Computed values

Task: estimate the r²SCAN result for an In atom (neighbours O at 2.13, 2.15, 2.18, 2.18, 2.22 and 2.24 Å; nearest metal Zn at 2.97 Å; 2.58 Å from the defect) at interstitial H (charge 0; as H on metal; nearest metals Zn at 1.7 Å, Zn at 2.2 Å, Zn at 2.6 Å, In at 2.6 Å and Zn at 2.6 Å) in a-InZnO (In:Zn = 1:5) (remark: a learned potential made the glass; this form is never the stable one in HSE06).
Answer: s-projected atomic spin population (PAW sphere) -0.002 electrons, on-site p spin magnetisation within the PAW radius -0.003 electrons and d-projected spin population within the atomic PAW sphere -0.001 electrons

Task: estimate the HISS result for nitrogen incorporated in place of oxygen in an amorphous oxide of In, Ga and Zn in the atomic ratio 2:1:2 (at an O site originally bonded to Zn at 2.03 Å, Zn at 2.08 Å, In at 2.11 Å, In at 2.25 Å, Fermi level at the conduction band minimum, against ½N2 and ½O2) (remark: a learned potential made the glass; not checked against measurements, and a related check on crystals missed; a single hole may be bound too weakly; one site in one model).
Answer: defect formation energy, q = 0 4.71 eV